With optB88-vdW//rev-vdW-DF2, we obtain for the reaction AlH3(N(CH3)3)* → AlH3* + N(CH3)3* on Al-terminated θ-CuAl2(001) precovered with 2.2 Me-amd per nm² (1.83 nm² cell, Me-amd: N,N'-dimethylacetamidinate) (remark: the same calculation in rev-vdW-DF2 missed its lab check on clean surfaces' barriers; the layer has a lower arrangement that the search missed; the layer rearranges into a higher form than its reference, and a lower one may exist; no saddle, and the path may rise further) a maximum energy along the proposed reaction path, relative to the adsorbed reactant of 1.11 eV and an E_max(proposed path) − E(gas-phase reactant) of -0.14 eV.
Calculations on a gain peak (mostly the scissor of NH2 bonded to Hf) in the infrared difference spectrum (after less before, reacting groups only, field normal to the surface, 20 cm-1 line width) of the step O-HfI3* + NH3 → O-HfI2(NH2)* + HI (earlier: HfI4 binds at O-H and loses I as HI) on α-cristobalite SiO2(101) with 4.9 single silanols per nm² (1.6 nm² cell) with r²SCAN+rVV10 (remark: not checked against measurements; the product may have lower forms) yield an increase in infrared intensity per cell (equivalent single line of the same height) of 6.4 km/mol.
Calculations on the etch step (*Si)2(*SiBr)SiBr + NH3(g) → (*Si)2(*SiBr)Si(NH2) + HBr(g) (NH3 replacing Br) on Si(100)-(2×1), with one Br on each dimer atom (1.18 nm² cell) with HSE06-D3(BJ)//r²SCAN+rVV10 (remark: r2SCAN+rVV10 missed its lab check on barriers) yield a reaction barrier measured from the adsorbed initial state of 0.53 eV, a ΔE‡ measured from the separated reactants of 0.36 eV, an energy barrier for the reverse reaction, starting from an intermediate of 0.30 eV and an overall energy barrier (largest increase from any state to a subsequent one, including desorption) of 0.68 eV.
Calculations on the N–C complex (N_O–C_O) in ferroelectric orthorhombic hafnium(IV) oxide (net charge 0, electron spin 1/2, host O sites with 4 bonds to Hf averaging 2.18 Å and 4 averaging 2.18 Å, symmetry close to C1) with PBEsol on HSE06 geometries (remark: the electron may be partly the host's own) yield an integrated spin density summed over all C sites of 0.49 electrons, an integrated spin density summed over all Hf sites of 0.19 electrons, an integrated spin density summed over all N sites of 0.16 electrons and an integrated spin density summed over all O sites of 0.17 electrons.
Calculations on a P atom (bonded to 3 O and C) of intact adsorbed BuPO3H2 on a-Al2O3 (7.2 OH/nm²) (coverage 0.45 × 10¹⁴ cm⁻²) with HSE06 ΔSCF on r²SCAN+rVV10 geometries (remark: its lab check passed, but had no case like this; one small patch, and a learned potential made the glass; the surface is metastable, as it has a lower form) yield a binding energy Eb of the phosphorus 2p3/2 level with respect to the vacuum level of the surface without adsorbates (calibrated to one measured line) of 139.31 eV.
With r2SCAN, we obtain for an In atom (neighbours O at 2.07, 2.09, 2.10, 2.11 and 2.33 Å; nearest metal Ga at 2.99 Å; 2.66 Å from the defect) at interstitial H (charge +1; as a hydroxyl; nearest metals Ga at 2.3 Å, In at 2.4 Å, Ga at 2.5 Å, In at 2.7 Å and Ga at 2.8 Å) in amorphous In-Ga mixed oxide with a molar In-to-Ga ratio of 1:5 (remark: not checked against measurements; a learned potential made the glass; without the cell's charged background, about 0.2 eV higher per unit of positive charge; with the core hole its sign may differ) an initial-state ΔBE(In 1s) vs. the In mean in the defect-free film of -0.14 eV and an initial-state In 1s core-level binding energy shift relative to the same atom in the defect-free structure of 0.45 eV.
Calculations on an O atom (bonded to 4 In; 3.41 Å from the defect) (the lower in coupling of 2 such) at an O vacancy (charge +2; the missing O was bonded to 2 In and 1 Zn; nearest metals Zn at 2.2 Å, In at 2.3 Å, In at 2.9 Å, Ga at 3.0 Å and In at 3.6 Å) in amorphous In-Ga-Zn oxide (In:Ga:Zn = 10:1:1) with HSE06 on r²SCAN geometries (remark: such values missed their lab check; a learned potential made the glass) yield a ¹⁷O NMR quadrupolar coupling parameter C_Q of 0.90 MHz.
With r²SCAN + harmonic transition-state theory, we obtain for N migration by the interstitial mechanism in NiSi2 [Fm-3m] (remark: not checked against measurements) a log₁₀[D(100 °C)/(m² s⁻¹)] of -11.0, a log₁₀[D(400 °C)/(m² s⁻¹)] of -8.9, a log₁₀[D(800 °C)/(m² s⁻¹)] of -8.1, a diffusion activation energy Q (from the slope of the Arrhenius plot at 400 °C) of 0.32 eV and a base-10 logarithm of the Arrhenius prefactor for diffusion in m²/s at 400 °C of -6.5.
Calculations on the silicon nitride cluster model Si(NH2)2F-N(SiH3)2 in the second intermediate state of its Si–N bond-breaking reaction with aqueous H2PO4⁻ (3 further explicit waters, etchant at 1 mol/L, associative path; at this point: adduct) with B3LYP-D4/C-PCM yield a length of the Si–N bond to the leaving group of 1.734 Å, a Si–O distance to the incoming group of 1.641 Å and a ∠(new ligand–central atom–leaving group) of 114 °.
With r²SCAN + one-dimensional multiphonon theory with HSE06 coupling, we obtain for the vacancy–Ga complex (v_Al–Ga_Al) in wurtzite aluminium nitride (total magnetic moment 2 μB for q = -1 and 1 μB for q = -2) (remark: from an extrapolated curve; other routes probably dominate; such values missed their lab check badly, and real capture can be far faster) a σp (direct multiphonon, 300 K, q = -2) of 1e-20 cm².
Calculations on a freestanding 2.8 nm thick membrane with (001) surface orientation, made of Al3Zr (zirconium trialuminide) [No. 139] (D0₂₃ structure, 19 atomic layers, Al-terminated on both faces with the cut 2.14 Å above the next Al/Zr layer, 300 K, current along [110]) with RPBE on rescaled r²SCAN geometries (remark: not checked against measurements) yield a width-normalized ballistic conductance of 16.5 G₀/nm, a ballistic conductance normalised to cross-sectional area of 0.452 ×10¹⁵ S/m², an area-normalized ballistic conductance relative to bulk of 1.07 and a CRTA conductivity divided by the bulk value at identical τ of 0.972.
With ωB97X-D3(BJ), we obtain for the gas-phase reaction In(CH3)(OH)2 + H2O → In(OH)3 + CH4 an activation entropy at 298 K and 1 bar relative to the separated reactants on the singlet surface of -145.1 J/(mol K) and a change in zero-point energy on going from the free reactants to the singlet transition state of -4.9 kJ/mol.
With HSE06 (partly with r²SCAN force constants) + T-matrix and Boltzmann transport, we obtain for a substitutional Sr impurity at the Ga site in monoclinic gallium sesquioxide (octahedrally coordinated Ga site, q = -1, defect density 1e20 cm⁻³, without phonon-carrier scattering) (remark: the same calculation in r2SCAN missed its lab check on dopants that give free carriers; the longest shear waves are probably too slow) a mean phonon-defect scattering rate at 1 THz (mass perturbation only) of 0.0054 ns⁻¹.
Calculations on the Mg–Ga complex (Mg_Ga–Ga_As) in ZB gallium monoarsenide (most stable configuration of each charge state) with HSE06 yield a relaxation volume in charge state 0 of 13.9 Å³, a (dE_f/dε_∥)_min over orientations, (001) biaxial strain, tension positive, q = 0 of -91 meV/%, a (dE_f/dε_∥)_max over orientations, (001) biaxial strain, tension positive, q = 0 of -62 meV/%, a dE_f/dε for uniaxial stress ∥ [110] (ε > 0 in tension, q = 0, min. over orientations) of -93 meV/% and a dE_f/dε for uniaxial stress ∥ [110] (ε > 0 in tension, q = 0, max. over orientations) of 4 meV/%.
With RPBE-D3(0) on r²SCAN+rVV10 geometries, we obtain for one Se atom on free-standing monolayer h-BN with a vacancy cluster of one N and its three nearest neighbours (at the transition state for permeation) (remark: bonds of the sheet break open; the top is no saddle, but the path's highest minimum) a total magnetic moment μ_tot (spin contribution) of 0.00 μB, a μ_anti,max (PAW sphere) of 0.35 μB and a largest site-projected magnetic moment, absolute value within its PAW sphere of 0.46 μB.
With HSE06 on r²SCAN geometries, we obtain for an O atom (bonded to 3 In and 1 Ga; 2.96 Å from the defect) at an O vacancy holding one H (charge +1; as H on metal; the missing O was bonded to 4 In; nearest metals In at 2.0 Å, In at 2.2 Å, In at 2.4 Å, In at 2.6 Å and In at 3.3 Å) in amorphous In-Ga mixed oxide with a molar In-to-Ga ratio of 3:1 (remark: such values missed their lab check; a learned potential made the glass) a ¹⁷O NMR quadrupolar coupling parameter C_Q of -1.50 MHz.